First-principles data

## Cu3SeBr2 [#44]
r2SCAN, harmonic results
lowest Γ-point optical phonon frequency (r2SCAN, negative if imaginary): 50 cm⁻¹
max. phonon frequency at q = 0 (r2SCAN, without NAC): 244 cm⁻¹
lowest r2SCAN vibrational frequency among modes that double the unit cell (negative for an imaginary mode): 31 cm⁻¹
wavenumber of the largest imaginary mode at the r²SCAN level (written as negative, 0 if absent): 0 cm⁻¹
highest phonon frequency calculated with r2SCAN: 246 cm⁻¹
mode-averaged phonon frequency ω_avg from the r2SCAN meta-GGA: 124 cm⁻¹

## Sr9Sn3N2 [P-3m1]
r2SCAN, harmonic results
lowest Γ-point optical phonon frequency (r2SCAN, negative if imaginary): 36 cm⁻¹
max. phonon frequency at q = 0 (r2SCAN, without NAC): 379 cm⁻¹
lowest r2SCAN vibrational frequency among modes that double the unit cell (negative for an imaginary mode): 19 cm⁻¹
wavenumber of the largest imaginary mode at the r²SCAN level (written as negative, 0 if absent): 0 cm⁻¹
highest phonon frequency calculated with r2SCAN: 384 cm⁻¹
mode-averaged phonon frequency ω_avg from the r2SCAN meta-GGA: 131 cm⁻¹

## BaGe2O5 [#64]
r2SCAN, harmonic results
lowest Γ-point optical phonon frequency (r2SCAN, negative if imaginary): 46 cm⁻¹
max. phonon frequency at q = 0 (r2SCAN, without NAC): 890 cm⁻¹
lowest r2SCAN vibrational frequency among modes that double the unit cell (negative for an imaginary mode): 28 cm⁻¹
wavenumber of the largest imaginary mode at the r²SCAN level (written as negative, 0 if absent): 0 cm⁻¹
highest phonon frequency calculated with r2SCAN: 890 cm⁻¹
mode-averaged phonon frequency ω_avg from the r2SCAN meta-GGA: 377 cm⁻¹

## AgCu4Ti [#216]
r2SCAN, harmonic results
lowest Γ-point optical phonon frequency (r2SCAN, negative if imaginary): 97 cm⁻¹
max. phonon frequency at q = 0 (r2SCAN, without NAC): 357 cm⁻¹
lowest r2SCAN vibrational frequency among modes that double the unit cell (negative for an imaginary mode): 81 cm⁻¹
wavenumber of the largest imaginary mode at the r²SCAN level (written as negative, 0 if absent): 0 cm⁻¹
highest phonon frequency calculated with r2SCAN: 357 cm⁻¹
mode-averaged phonon frequency ω_avg from the r2SCAN meta-GGA: 166 cm⁻¹

## Ag4Mn3O8 [R32]
harmonic phonons (r2SCAN, with PBEsol+U's Born charges) results
lowest Γ-point optical phonon frequency (r2SCAN, negative if imaginary): -16 cm⁻¹
max. phonon frequency at q = 0 (r2SCAN, without NAC): 641 cm⁻¹
lowest r2SCAN vibrational frequency among modes that double the unit cell (negative for an imaginary mode): -15 cm⁻¹
wavenumber of the largest imaginary mode at the r²SCAN level (written as negative, 0 if absent): -16 cm⁻¹
highest phonon frequency calculated with r2SCAN: 659 cm⁻¹

## HgMg3Te4 [#215]
r2SCAN, harmonic results
lowest Γ-point optical phonon frequency (r2SCAN, negative if imaginary): 33 cm⁻¹
max. phonon frequency at q = 0 (r2SCAN, without NAC): 266 cm⁻¹
lowest r2SCAN vibrational frequency among modes that double the unit cell (negative for an imaginary mode): 25 cm⁻¹
wavenumber of the largest imaginary mode at the r²SCAN level (written as negative, 0 if absent): 0 cm⁻¹
highest phonon frequency calculated with r2SCAN: 281 cm⁻¹
mode-averaged phonon frequency ω_avg from the r2SCAN meta-GGA: 139 cm⁻¹

## TlSe-type TlInS2 [I4/mcm]
r2SCAN+rVV10, harmonic results
lowest Γ-point optical phonon frequency (r2SCAN, negative if imaginary): 16 cm⁻¹
max. phonon frequency at q = 0 (r2SCAN, without NAC): 341 cm⁻¹
lowest r2SCAN vibrational frequency among modes that double the unit cell (negative for an imaginary mode): 9 cm⁻¹
wavenumber of the largest imaginary mode at the r²SCAN level (written as negative, 0 if absent): 0 cm⁻¹
highest phonon frequency calculated with r2SCAN: 341 cm⁻¹
mode-averaged phonon frequency ω_avg from the r2SCAN meta-GGA: 149 cm⁻¹

## Al3Ga4Th2 [#64], element: Al
r2SCAN, harmonic results
lowest Γ-point optical phonon frequency (r2SCAN, negative if imaginary): 52 cm⁻¹
max. phonon frequency at q = 0 (r2SCAN, without NAC): 350 cm⁻¹
lowest r2SCAN vibrational frequency among modes that double the unit cell (negative for an imaginary mode): 49 cm⁻¹
wavenumber of the largest imaginary mode at the r²SCAN level (written as negative, 0 if absent): 0 cm⁻¹
highest phonon frequency calculated with r2SCAN: 351 cm⁻¹
mode-averaged phonon frequency ω_avg from the r2SCAN meta-GGA: 160 cm⁻¹

## In5Zr4 [#139]
r2SCAN, harmonic results
lowest Γ-point optical phonon frequency (r2SCAN, negative if imaginary): 65 cm⁻¹
max. phonon frequency at q = 0 (r2SCAN, without NAC): 182 cm⁻¹
lowest r2SCAN vibrational frequency among modes that double the unit cell (negative for an imaginary mode): -32 cm⁻¹
wavenumber of the largest imaginary mode at the r²SCAN level (written as negative, 0 if absent): -32 cm⁻¹
highest phonon frequency calculated with r2SCAN: 203 cm⁻¹

## HfCs2S3 [#63]
r2SCAN+rVV10, harmonic results
lowest Γ-point optical phonon frequency (r2SCAN, negative if imaginary): 38 cm⁻¹
max. phonon frequency at q = 0 (r2SCAN, without NAC): 397 cm⁻¹
lowest r2SCAN vibrational frequency among modes that double the unit cell (negative for an imaginary mode): 21 cm⁻¹
wavenumber of the largest imaginary mode at the r²SCAN level (written as negative, 0 if absent): 0 cm⁻¹
highest phonon frequency calculated with r2SCAN: 410 cm⁻¹
mode-averaged phonon frequency ω_avg from the r2SCAN meta-GGA: 150 cm⁻¹

## CdAg2GeS4 [#82], element: Ge
r2SCAN+rVV10, harmonic results
lowest Γ-point optical phonon frequency (r2SCAN, negative if imaginary): 18 cm⁻¹
max. phonon frequency at q = 0 (r2SCAN, without NAC): 373 cm⁻¹
lowest r2SCAN vibrational frequency among modes that double the unit cell (negative for an imaginary mode): 25 cm⁻¹
wavenumber of the largest imaginary mode at the r²SCAN level (written as negative, 0 if absent): 0 cm⁻¹
highest phonon frequency calculated with r2SCAN: 396 cm⁻¹
mode-averaged phonon frequency ω_avg from the r2SCAN meta-GGA: 183 cm⁻¹

## SnHgAg2Te4 [#82]
r2SCAN+rVV10, harmonic results
lowest Γ-point optical phonon frequency (r2SCAN, negative if imaginary): 18 cm⁻¹
max. phonon frequency at q = 0 (r2SCAN, without NAC): 178 cm⁻¹
lowest r2SCAN vibrational frequency among modes that double the unit cell (negative for an imaginary mode): 17 cm⁻¹
wavenumber of the largest imaginary mode at the r²SCAN level (written as negative, 0 if absent): 0 cm⁻¹
highest phonon frequency calculated with r2SCAN: 185 cm⁻¹
mode-averaged phonon frequency ω_avg from the r2SCAN meta-GGA: 96 cm⁻¹

## GaZr2N [#194], element: Ga
r2SCAN, harmonic results
lowest Γ-point optical phonon frequency (r2SCAN, negative if imaginary): 75 cm⁻¹
max. phonon frequency at q = 0 (r2SCAN, without NAC): 512 cm⁻¹
lowest r2SCAN vibrational frequency among modes that double the unit cell (negative for an imaginary mode): 46 cm⁻¹
wavenumber of the largest imaginary mode at the r²SCAN level (written as negative, 0 if absent): 0 cm⁻¹
highest phonon frequency calculated with r2SCAN: 519 cm⁻¹
mode-averaged phonon frequency ω_avg from the r2SCAN meta-GGA: 249 cm⁻¹

## BaZrB2O6 [#167]
r2SCAN, harmonic results
lowest Γ-point optical phonon frequency (r2SCAN, negative if imaginary): 57 cm⁻¹
max. phonon frequency at q = 0 (r2SCAN, without NAC): 1253 cm⁻¹
lowest r2SCAN vibrational frequency among modes that double the unit cell (negative for an imaginary mode): 30 cm⁻¹
wavenumber of the largest imaginary mode at the r²SCAN level (written as negative, 0 if absent): 0 cm⁻¹
highest phonon frequency calculated with r2SCAN: 1402 cm⁻¹
mode-averaged phonon frequency ω_avg from the r2SCAN meta-GGA: 497 cm⁻¹

## ReSc2Si2 [#12]
r2SCAN, harmonic results
lowest Γ-point optical phonon frequency (r2SCAN, negative if imaginary): 120 cm⁻¹
max. phonon frequency at q = 0 (r2SCAN, without NAC): 433 cm⁻¹
lowest r2SCAN vibrational frequency among modes that double the unit cell (negative for an imaginary mode): -38 cm⁻¹
wavenumber of the largest imaginary mode at the r²SCAN level (written as negative, 0 if absent): -38 cm⁻¹
highest phonon frequency calculated with r2SCAN: 452 cm⁻¹

## RbUO3 [Pm-3m]
harmonic phonons (r2SCAN+rVV10, with PBEsol+U's Born charges) results
lowest Γ-point optical phonon frequency (r2SCAN, negative if imaginary): 115 cm⁻¹
max. phonon frequency at q = 0 (r2SCAN, without NAC): 414 cm⁻¹
lowest r2SCAN vibrational frequency among modes that double the unit cell (negative for an imaginary mode): 78 cm⁻¹
wavenumber of the largest imaginary mode at the r²SCAN level (written as negative, 0 if absent): 0 cm⁻¹
highest phonon frequency calculated with r2SCAN: 798 cm⁻¹
mode-averaged phonon frequency ω_avg from the r2SCAN meta-GGA: 246 cm⁻¹